crystal & symmetry & system & functional & result \\
\hline
As7Sm2Zn7 & R3m & - & r²SCAN & mean atomic volume 21.9 Å3/atom \\
Ca2BeCrN4 & I-4 & - & r²SCAN & mean atomic volume 11.9 Å3/atom \\
Co2Fe3 & R-3m & double counting: fixed, kelvin: 600 & PBEsol+DMFT at 600 K with a fixed double counting & magnetic-ion share of the DMFT DOS at the gap edge where that share is smaller (0 if gapless or if a wide band sets the gap) 0.0 % \\
B2F7Rb & Cm & - & r2SCAN0 & formation energy from the elements -3.23 eV per atom \\
O4TcZn2 & P4122 & - & r²SCAN & magnetic moment per atom 0.00 Bohr magnetons per atom \\
GaHf2 & I4/mcm & - & r²SCAN & magnetic moment per atom 0.00 Bohr magnetons per atom \\
Br2Cl3CoLi3 & C2/m & - & r2SCAN+rVV10 & crystallographic density D_x 3.30 g/cm3; cohesive energy per atom 3.46 eV per atom \\
Rb2IrCl6 & Fm-3m & - & r2SCAN+rVV10 & mean atomic volume 25.9 Å3/atom \\
lithium thioantimonate (Li3SbS4) & I-43m & - & HSE06 & magnetic moment per atom 0.00 Bohr magnetons per atom \\
Ca2NiSbO6 & P-1 & double counting: following, kelvin: 600 & PBEsol+DMFT at 600 K & relative spectral weight of the magnetic ions at the poorer edge of that gap 45 % \\
Cl6LiMn2Na & P21212 & - & r²SCAN & mean atomic volume 20.8 Å3/atom \\
jadeite-type AlGe2NaO6 & - & - & G0W0 with the Bethe-Salpeter equation (from r2SCAN) & energy of the lowest-lying direct excitonic state at the G₀W₀+BSE level 6.31 eV; calculated electron–hole binding energy counted in the optical gap E_opt 0.59 eV \\